First-principles data

Within GLLB-SC, HfSSe (space group P3m1) is found to have a calculated band gap of 1.30 eV.
The (0001) facet of MoRu$_3$ (space group P6$_3$/mmc) (6.5 Å film) was studied in PET-MAD-S 1.6 (machine-learned potential), where its surface energy equals 2.68 J/m².
Within r²SCAN+D3(BJ)-ATM, substitutional Si on the Ga site (SiGa) in AlGaNP (space group Pmm2) (1 in 8) is found to have a density of states within about 0.4 eV of the Fermi level of 0.057 states/eV per atom.
Within vdW-DF-cx, the (111) surface of SrBi3 (space group Pm-3m) (5.8 Å film) is found to have a density of states within about 0.2 eV of the Fermi level of 0.685 states/eV per atom.